crystal, case, functional, remark, result
reaction HCOOH* → HCO* + OH* on Ru(10-15) precovered with 1.2 dmbd per nm², "1.69 nm² cell, dmbd: 2,3-dimethylbutadiene", harmonic transition-state theory on r2SCAN+rVV10//rev-vdW-DF2, the same calculation in rev-vdW-DF2 missed its lab check on clean surfaces' barriers; any barrier to entering the layer is left out, decadic logarithm of the reactive sticking coefficient at 300 °C in the absence of blocking by the layer 0.0
dissociation of SiH3N(CH3)2* into SiH2N(CH3)2* and H* on the Si-terminated C54 TiSi2(111) surface precovered with 10.3 Cl atoms/nm², lateral cell area: 1.36 nm², harmonic transition-state theory on rev-vdW-DF2, "this method missed its lab check on clean surfaces' barriers; the layer has a lower arrangement that the search missed; the surface itself rearranges; counts from the reactant's rearranged layer; the top may be too high, as its layer is in a higher form than the reactant's; may include a further rebuilding of the surface; may be too fast, as any rise to the separated fragments isn't counted", decadic logarithm of the reactive sticking coefficient at 300 °C in the absence of blocking by the layer -12.8
reaction AlH3(N(CH3)3)* → AlH2(N(CH3)3)* + H* on Rh(111) precovered with 2.5 Me-amd per nm², "1.57 nm² cell, Me-amd: N,N'-dimethylacetamidinate", harmonic transition-state theory on RPBE//rev-vdW-DF2, "may be too fast, as any rise to the separated fragments isn't counted", decadic logarithm of the reactive sticking coefficient at 300 °C in the absence of blocking by the layer 0.0
reaction Cu(hfac)(cod)* → Cu(hfac)* + cod* on Al-terminated θ-CuAl2(001) precovered with 1.6 hfac per nm², "1.83 nm² cell, cod: 1,5-cyclooctadiene, hfac: hexafluoroacetylacetonate", harmonic transition-state theory on r2SCAN+rVV10//rev-vdW-DF2, "the same calculation in rev-vdW-DF2 missed its lab check on clean surfaces' barriers; the barrier may be far too high, as the path may not begin at the reactant's lowest pose; the surface itself rearranges; the layer rearranges into a higher form than its reference, and a lower one may exist; may be too fast, as any rise to the separated fragments isn't counted; further bonds break past the saddle", decadic logarithm of the reactive sticking coefficient at 300 °C in the absence of blocking by the layer 0.0
reaction Si2H6* → SiH3SiH2* + H* on Si-terminated TaSi2(10-12) precovered with 7.9 CH3O per nm², lateral cell area: 1.53 nm², harmonic transition-state theory on r2SCAN+rVV10//rev-vdW-DF2, "the same calculation in rev-vdW-DF2 missed its lab check on clean surfaces' barriers; the layer has a lower arrangement that the search missed; the surface itself rearranges; counts from the reactant's rearranged layer; the top may be too high, as its layer is in a higher form than the reactant's; the search may have missed a lower arrangement of the layer; may include a further rebuilding of the surface; the barrier may be far too high, as the top wasn't joined to the reactant; any barrier to entering the layer is left out; no saddle, as the path falls straight to the products", decadic logarithm of the reactive sticking coefficient at 300 °C in the absence of blocking by the layer -7.2
elementary step CH4* → CH3* + H* on the CH3-precovered (8.6 per nm²) Al-terminated Al3Ti(110) surface, lateral cell area: 1.4 nm², harmonic transition-state theory on r2SCAN+rVV10//rev-vdW-DF2, "the same calculation in rev-vdW-DF2 missed its lab check on clean surfaces' barriers; the layer has a lower arrangement that the search missed; the surface itself rearranges; counts from the reactant's rearranged layer; the top may be too high, as its layer is in a higher form than the reactant's; the layer is metastable", decadic logarithm of the reactive sticking coefficient at 300 °C in the absence of blocking by the layer -25.0
reaction N2H4* → 2 NH2* on Mo(110) precovered with 1.1 PhMe per nm², lateral cell area: 1.75 nm², harmonic transition-state theory on RPBE//rev-vdW-DF2, any barrier to entering the layer is left out, decadic logarithm of the reactive sticking coefficient at 300 °C in the absence of blocking by the layer -0.3
reaction Ru(tmm)(CO)3* → Ru(tmm)(CO)2* + CO* on Al-terminated RuAl(100) precovered with 1.9 tmm per nm², "1.61 nm² cell, tmm: trimethylenemethane", harmonic transition-state theory on RPBE//rev-vdW-DF2, "may be too fast, as any rise to the separated fragments isn't counted", decadic logarithm of the reactive sticking coefficient at 300 °C in the absence of blocking by the layer -14.3
the reaction AlCl3* → AlCl2* + Cl* on Al/Sc-terminated Al3Sc(111) precovered with 2.5 Me-amd per nm², "2.03 nm² cell, Me-amd: N,N'-dimethylacetamidinate", harmonic transition-state theory on optB88-vdW//rev-vdW-DF2, "the same calculation in rev-vdW-DF2 missed its lab check on clean surfaces' barriers; the saddle has no imaginary mode on a rigid slab; the layer rearranges into a higher form than its reference, and a lower one may exist; may be too fast, as any rise to the separated fragments isn't counted", decadic logarithm of the reactive sticking coefficient at 300 °C in the absence of blocking by the layer 0.0
"elementary step RuO4* → RuO3* + O* on RuSi(110) (CsCl structure, Ru/Si termination) precovered with 12.3 O nm⁻²", lateral cell area: 0.97 nm², harmonic transition-state theory on r2SCAN+rVV10//rev-vdW-DF2, "the same calculation in rev-vdW-DF2 missed its lab check on clean surfaces' barriers; the layer has a lower arrangement that the search missed; the barrier may be too high, as the path starts above the reactants' lowest state; the surface itself rearranges; the layer rearranges into a higher form than its reference, and a lower one may exist; the search may have missed a lower arrangement of the layer; may include a further rebuilding of the surface; any barrier to entering the layer is left out; an earlier saddle may be higher; may be too fast, as any rise to the separated fragments isn't counted", decadic logarithm of the reactive sticking coefficient at 300 °C in the absence of blocking by the layer 0.0
reaction Ti(CH3)Cl3* → TiCl3* + CH3* on Al-terminated γ-TiAl(110) precovered with 17.5 Al per nm², lateral cell area: 1.37 nm², harmonic transition-state theory on RPBE//rev-vdW-DF2, "the path may rise further; only an estimate, as no saddle converged; may be too fast, as any rise to the separated fragments isn't counted", log₁₀ of the surface reaction probability per collision from the gas phase at 300 °C -7.1
the reaction AlH3(N(CH3)3)* → AlH3* + N(CH3)3* on Al/Co-terminated CoAl(110) precovered with 17.6 Co per nm², 0.91 nm² cell, harmonic transition-state theory on r2SCAN+rVV10//rev-vdW-DF2, "the same calculation in rev-vdW-DF2 missed its lab check on clean surfaces' barriers; the barrier may be far too high, as the path may not begin at the reactant's lowest pose; the energy of spin polarization is rev-vdW-DF2's; the path may rise further; only an estimate, as no saddle converged; the slab's lower magnetic state isn't used; may be too fast, as any rise to the separated fragments isn't counted; further bonds break past the saddle", log₁₀ of the surface reaction probability per collision from the gas phase at 300 °C -4.0
reaction Ir(EtCp)(chd)* → Ir(cyclo[CH2CHCHCHCHCH])(EtCp)* + H* on Ir(111) precovered with 5.6 CO per nm², "1.61 nm² cell, chd: 1,3-cyclohexadiene", harmonic transition-state theory on r2SCAN+rVV10//rev-vdW-DF2, "the same calculation in rev-vdW-DF2 missed its lab check on clean surfaces' barriers; any barrier to entering the layer is left out; may be too fast, as any rise to the separated fragments isn't counted", decadic logarithm of the reactive sticking coefficient at 300 °C in the absence of blocking by the layer 0.0
Ni(CH2CHCH2)2* → Ni(CH2CHCH2)(CH2CHCH)* + H* on Ni-precovered Al/Ni-terminated NiAl(110) (22.4 Ni/nm²), lateral cell area: 0.94 nm², harmonic transition-state theory on RPBE//rev-vdW-DF2, "the surface itself rearranges; may be too fast, as any rise to the separated fragments isn't counted", log₁₀ of the surface reaction probability per collision from the gas phase at 300 °C 0.0
the reaction Pt(CH3)3(Cp)* → Pt(CH3)3* + (Cp)* on Si-terminated PtSi(011) (axes b < a < c) precovered with 17.7 Pt per nm², 1.58 nm² cell, harmonic transition-state theory on r2SCAN+rVV10//rev-vdW-DF2, "the same calculation in rev-vdW-DF2 missed its lab check on clean surfaces' barriers; the barrier may be far too high, as the path may not begin at the reactant's lowest pose; the surface itself rearranges; may be too fast, as any rise to the separated fragments isn't counted", log₁₀ of the surface reaction probability per collision from the gas phase at 300 °C 0.0
reaction Co(Me-amd)2* → Co(Me-amd)* + Me-amd* on Si-terminated CoSi2(111) precovered with 8.1 H per nm², "1.49 nm² cell, Me-amd: N,N'-dimethylacetamidinate", harmonic transition-state theory on RPBE//rev-vdW-DF2, "the layer has a lower arrangement that the search missed; the saddle has no imaginary mode on a rigid slab; may be too fast, as any rise to the separated fragments isn't counted", decadic logarithm of the reactive sticking coefficient at 300 °C in the absence of blocking by the layer -1.5